Calculated properties

orthorhombic YPd$_2$Si (yttrium palladium silicide) (space group Pnma, orthorhombic), structure relaxed with r2SCAN, axes chosen so that a > b > c; GGA-PBEsol; Sharvin conductance per unit area through the (001) plane: 0.190 ×10¹⁵ S/m²; Sharvin conductance per unit area through the (100) plane: 0.249 ×10¹⁵ S/m²; Sharvin conductance per unit area through the (010) plane: 0.336 ×10¹⁵ S/m²; Sharvin conductance per unit area through the (110) plane: 0.288 ×10¹⁵ S/m²; Sharvin conductance per unit area through the (101) plane: 0.219 ×10¹⁵ S/m²; Sharvin conductance per unit area through the (011) plane: 0.252 ×10¹⁵ S/m²
bare Ru(10-10), etch step CCl4(g) → CCl (on 3 Ru) + 3 Cl (each on 2 Ru) (CCl4 breaking its C-Cl bond), 0.92 nm² cell; r2SCAN+rVV10 (remark: not checked against measurements; its electronic state is in doubt; r2SCAN+rVV10's magnetism here may be an artefact); product energy with respect to the separated reactants: -8.61 eV
a shorted capacitor of wurtzite AlN (0001) between NiO2-ended LaNiO3(001) electrodes, 8 cation planes thick, cubic perovskite LaNiO3 strained to fit the film, single domain; PBEsol with a finer k-mesh on r2SCAN+rVV10 geometries (remark: the same calculation in HSE06 missed its lab check; an electrode reconstructed; an interface reacted; sensitive to spin); electron Schottky barrier height with polarization pointing away from the interface: 2.82 eV; Φ$_n$ (P pointing toward the interface): 2.97 eV; Schottky barrier for holes Φ$_{Bp}$ (P away from the contact): 1.41 eV; E$_F$ − E$_V$ at the interface that the polarisation points towards: 1.26 eV
a-InZnO (In:Zn = 1:3), In atom (bonded to 5 O; to 6 O without the defect; 2.91 Å from the defect) at interstitial H (charge +1; as a hydroxyl; nearest metals Zn at 2.3 Å, In at 2.5 Å, Zn at 2.7 Å, Zn at 2.7 Å and Zn at 2.8 Å); HSE06 on r2SCAN geometries (remark: such values missed their lab check, which had only other elements; a learned potential made the glass; includes a lasting rearrangement of the glass); ¹¹⁵In quadrupolar coupling constant C_Q: 298 MHz
RuOBr + O channel of gas-phase RuO$_2$Br dissociation; PBE0-D3(BJ)//ωB97X-D3(BJ) (remark: not checked against measurements; a ground state's spin is unsure); ΔE$_{diss}$(0 K): 4.73 eV
orthorhombic NbNiAs$_2$ (niobium nickel arsenide) (space group Pnma, orthorhombic), r2SCAN cell and atomic positions, with c > a > b; GGA-PBEsol; (ρ₀λ)_a, constant mean free path: 22.7 ×10⁻¹⁶ Ω m²; ρλ along the b axis at constant λ: 20.8 ×10⁻¹⁶ Ω m²; ρ₀λ product along c (constant mean free path approximation): 30.0 ×10⁻¹⁶ Ω m²; resistivity-mean free path product ρλ in the constant-λ approximation (from the orientationally averaged conductivity): 23.9 ×10⁻¹⁶ Ω m²
gaseous RhMe2⁺, triplet, cation of: dimethylrhodium; ωB97X-D3(BJ) (remark: a ground state's spin is unsure); ZPE correction: 1.942 eV
a-SiC:H (42 at.% H, Si$_{40}$C$_{44}$H$_{60}$), reaction Si-C + HF → Si-F + H-C of one molecule with one Si-C bond, at one 1.91 Å bond picked for a low product, with the attacked Si bonded to 1 H and 3 C, and the leaving C to 1 H and 3 Si at angles of 101°, 103° and 131° to the bond; r2SCAN on r2SCAN+rVV10 geometries (remark: the same calculation in r2SCAN+rVV10 missed its lab check on reaction energies; the glass is a bond-switching model); reaction energy relative to the gas-phase molecule and the pristine glass (negative = exothermic): -2.03 eV
Si–Si bond breaking by F⁻ attack on Si(SiH$_3$)$_2$(OH)-SiH$_3$ in water (cluster model for Si), extra explicit waters: 4, etchant: 1 M, mechanism: associative; ωB97M-V/SMD//B3LYP-D4 (remark: this method missed its lab check; the change with temperature is unreliable); Gibbs free energy barrier at 80 °C (largest rise from the reactants or any preceding minimum): 73.9 kJ mol⁻¹; log10 of the per-bond transition state theory rate in s⁻¹ at 80 °C in 1 M etchant: 1.9
interstitial N at the coincidence interface of tetragonal MoSi2(110) with N-terminated WC-type TaN(0001), one solute atom per 0.71 nm², matched at 4:9 surface cells, rotated by 0.1°, TaN strained by 2.8% and 2.5%; r²SCAN (remark: this method missed its lab check; an idealized interface, with no sites tried inside the TaN; the fracture surfaces are metastable; the host has moments that may be an artifact); Rice-Wang ΔW$_{sep}$ per solute, solute retained on the cleaved TaN surface (< 0 embrittling): 1.73 eV; change in work of separation per unit area, solute on the TaN fracture surface: 0.39 J/m²
single-atom Nb on a free-standing graphene monolayer with a C divacancy; rev-vdW-DF2 on r2SCAN+rVV10 geometries (remark: the same calculation in r2SCAN+rVV10 missed its lab check); −ΔE$_{ads}$ at the most stable site, relative to the free atom: 8.22 eV; transition-state energy for penetration relative to the free atom: -5.92 eV; ΔE at the most stable site, relative to an adatom on the defect-free sheet: -6.76 eV; E$_{TS}$ for penetration vs. adatom on the pristine sheet: -4.46 eV
1,3-dimethylimidazol-2-ylidene adsorbed on hydroxylated α-Al2O3(0001), with 15.3 bridging OH per nm², non-dissociative adsorption, θ = 0.73 nm⁻²; r2SCAN+rVV10; closest nonbonded contact between adsorbate C and surface H: 1.82 angstrom
gas-phase reaction SiCl3OCH(CH2N(CH3)2)(CH3) → CH3N(CH2)CH3 + SiCl3OCHCH3; r2SCAN-D4//PBE0-D3(BJ) (remark: not checked against measurements); reaction enthalpy at 298 K: 303.2 kJ mol⁻¹
gas-phase reaction IrHF4 → IrF3 + HF; ωB97M(2)//PBE0-D3(BJ) (remark: not checked against measurements; spin-orbit coupling is treated only roughly; a ground state's spin is unsure); single-step enthalpy barrier at 298 K: 64.8 kJ mol⁻¹
reaction Ni(Me-amd)* + O* → Ni* + CH3NC(CH3)(O)NCH3* on Ni(111), Me-amd: N,N'-dimethylacetamidinate; harmonic transition-state theory on r2SCAN+rVV10//rev-vdW-DF2 (remark: the same calculation in rev-vdW-DF2 missed its lab check on barriers); log₁₀(k$_1$/s⁻¹), forward step, per site with θ = 1 for each adsorbed reactant, T = 200 °C: -5.6; log₁₀(k$_1$/s⁻¹), forward step, per site with θ = 1 for each adsorbed reactant, T = 300 °C: -2.5; log₁₀(k$_1$/s⁻¹), forward step, per site with θ = 1 for each adsorbed reactant, T = 400 °C: -0.2; lg(k$_{rev}$/s⁻¹) at 300 °C, site-normalised, unit coverages: 11.8
Si-terminated (210) surface of HfSi (indexed with b < c < a) with a layer of adsorbed Cl atoms, A = 1.07 nm²; harmonic free energies on optB88-vdW//rev-vdW-DF2 (remark: not checked against measurements; rough, and ignores reactions; a lower bound, as no denser layer was counted); steady coverage at thermodynamic equilibrium under 10 Pa Cl$_2$ at 200 °C: 9.4 per nm²; steady coverage at thermodynamic equilibrium under 10 Pa Cl$_2$ at 300 °C: 9.4 per nm²; steady coverage at thermodynamic equilibrium under 10 Pa Cl$_2$ at 400 °C: 9.4 per nm²
the reaction RhH(PF3)* → RhH* + PF3* on Al/Rh-terminated RhAl(110); harmonic transition-state theory on r2SCAN+rVV10//rev-vdW-DF2 (remark: the same calculation in rev-vdW-DF2 missed its lab check on barriers; the barrier may be too low, as DFT didn't follow the whole path; an earlier saddle may be higher); log10(k$_f$/s⁻¹) at 200 °C: 2.4; log10(k$_f$/s⁻¹) at 300 °C: 4.2; log10(k$_f$/s⁻¹) at 400 °C: 5.5; lg(k$_{rev}$/s⁻¹) at 300 °C, site-normalised, unit coverages: 6.4
OH-covered monoclinic HfO$_2$(-111) (2.3 terminal OH nm⁻², 2.3 bridging OH nm⁻²), band of the O-H stretch of weakly hydrogen-bonded OH bonded to Hf (one mode per cell) at the reacting site after the step Mo(CO)6 → Mo(CO)5* + CO, simulation cell of 1.3 nm²; GGA-PBEsol (remark: the product may have lower forms); average interatomic distance in the bonds that stretch: 0.973 angstrom
OH-terminated amorphous SiO$_2$ (4.1 OH nm⁻²), tricarbonyl(cycloheptatriene)molybdenum adsorbed on a full inhibitor layer of bis(dimethylamino)dimethylsilane (bound by SiMe2(NMe2)2 + H* → SiC4H12N* + C2H7N; 2.1 per nm²), supercell area of 1.45 nm²; HSE06-D3(BJ)//r2SCAN+rVV10 (remark: not checked against measurements; one patch of a glass that a learned potential made; the slab has a lower form); molecular E$_{ads}$, negative for exothermic adsorption: -0.88 eV
orthorhombic Mo$_3$CoB$_3$ (molybdenum cobalt boride) (space group Cmcm, orthorhombic), r²SCAN geometry, a < b < c setting; GGA-PBEsol; (ρ₀λ)_a, constant mean free path: 14.5 ×10⁻¹⁶ Ω m²; ρλ along the b axis at constant λ: 21.3 ×10⁻¹⁶ Ω m²; ρ₀λ product along c (constant mean free path approximation): 12.7 ×10⁻¹⁶ Ω m²; resistivity-mean free path product ρλ in the constant-λ approximation (from the orientationally averaged conductivity): 15.4 ×10⁻¹⁶ Ω m²
GaN (space group P63mc), In on Ga's site at the I1 stacking fault on (0001), charge 0; HSE06 on r2SCAN geometries (remark: not checked against measurements); E$_{seg}$ at the site nearest the fault plane, negative for binding: -0.007 eV
a-GaZnO (Ga:Zn = 5:1), O atom (neighbours Ga at 1.83 Å (which has 3 O), Ga at 1.89 Å (5 O), Zn at 1.92 Å (4 O); 3.25 Å from the defect) at an O vacancy holding one H (charge 0; as H on metal; the missing O was bonded to 3 Ga; nearest metals Ga at 1.6 Å, Ga at 1.8 Å, Ga at 2.0 Å, Ga at 3.5 Å and Ga at 3.5 Å); HSE06 on r2SCAN geometries (remark: a learned potential made the glass; the structure isn't a minimum in HSE06; this form is never the stable one in HSE06); s-like net spin within the atom's PAW radius: 0.002 electrons; spin-up minus spin-down p occupancy of the atom's PAW sphere: 0.047 electrons
gaseous GeCl4(NH3), name: amminetetrachlorogermanium; ωB97M-V//ωB97X-D3(BJ) (remark: not checked against measurements; DFT may falsely share the charge between the ion's pieces); IP_ad (cation is a complex of weakly interacting fragments): 9.53 eV
clean Cu$_2$O(111), reaction Cu* + TiCl4(g) → [1 Ti in Cu's place, with 3 Cl adsorbed]* + CuCl(g) at a top Cu atom (originally bonded to 1 O), cell area 1.24 nm²; rev-vdW-DF2//r2SCAN+rVV10 (remark: not checked against measurements; a state may be metastable); reaction energy of the conversion: -1.14 eV
the reaction Si2H6* → SiH3SiH2* + H* on Rh(111) precovered with 1.9 acac per nm², 1.57 nm² cell, acac: acetylacetonate; rev-vdW-DF2 (remark: this method missed its lab check on clean surfaces' barriers; any barrier to entering the layer is left out; the saddle is mainly another motion than the bond's breaking); E$_{TS}$ − E(gas-phase reactant): 0.15 eV
Cl atom elimination from SiHFCl upon gas-phase electron capture to leave the SiHF⁻ anion; r2SCAN-D4//ωB97X-D3(BJ) (remark: not checked against measurements); E$_{th}$ (thermochemical, 0 K): 2.78 eV
cadmium–tin neutral-atom pair in isolation, lowest potential curve found, separated-atom asymptote set to zero; scalar-relativistic ωB97M-V (remark: not checked against measurements); potential energy of interaction with the atoms 0.35 Å apart: 9056.4 eV; potential energy of interaction with the atoms 0.4 Å apart: 6272.8 eV; potential energy of interaction with the atoms 0.45 Å apart: 4550.8 eV; potential energy of interaction with the atoms 0.5 Å apart: 3393.8 eV; potential energy of interaction with the atoms 0.6 Å apart: 1933.2 eV; potential energy of interaction with the atoms 0.7 Å apart: 1115.1 eV
germanium-doped tetragonal-phase ZrO$_2$ (P42/nmc), doping level 9.38% of cation sites, unstressed, disorder represented by a single Zr$_{29}$Ge$_3$O$_{64}$ quasirandom cell; GGA-PBEsol (remark: the same calculation in r2SCAN+rVV10 missed its lab check; the cell is held, and may deform if free); orientationally averaged static dielectric constant, clamped cell: 34.8; lowest principal clamped static permittivity ε^S: 24.0; intermediate principal value of the clamped static dielectric tensor: 37.4; largest principal static ε$_r$ at constant strain: 43.0
Ga vacancy near the interface of Al2O3 on GaN(0001), 1.6 Å into GaN from interface 2, N-polarity (000-1) face of GaN touching Al$_2$O$_3$, 4 bonds to N; HSE06 (remark: one site in one model); net spin magnetic moment in charge state 0: 3 μ_B; nearest N–N spacing across the vacancy for q = 0: 3.38 angstrom; largest Hirshfeld atomic magnetic moment, on N, in charge state 0: 0.77 μ_B
gas-phase electron-impact dissociative ionization NH$_2$Br + e⁻ → H⁺ + NHBr + 2e⁻; ωB97M-V//ωB97X-D3(BJ) (remark: not checked against measurements); E$_{th}$ (thermochemical, 0 K): 17.42 eV
the aqueous cleavage of the Ge-Si bond of GeH(SiH3)2-SiH3 (a cluster model of SiGe) by water, 3 further explicit waters, in pure water, direct path with no adduct; r2SCAN-D4/SMD//B3LYP-D4 (remark: this method missed its lab check; the change with temperature is unreliable; ωB97M-V's barriers for Ge and SiGe are far above those from measured etch rates); decadic logarithm of the Eyring–Polanyi rate per bond in s⁻¹ at 80 °C in neat water: -16.6; decadic logarithm of the Eyring–Polanyi rate per bond in s⁻¹ at 160 °C in neat water: -12.5
single Cu adatom on Cu(111) with 1/4 ML of adsorbed I; transition-state theory on RPBE with r2SCAN+rVV10's prefactor (remark: not checked against measurements; the added element's arrangement is assumed; only a scale, as the barrier is under 3 kT); rate constant k$_{hop}$(250 °C) per path, easiest direction: 1.4e+11 s⁻¹; rate constant k$_{hop}$(400 °C) per path, easiest direction: 2.6e+11 s⁻¹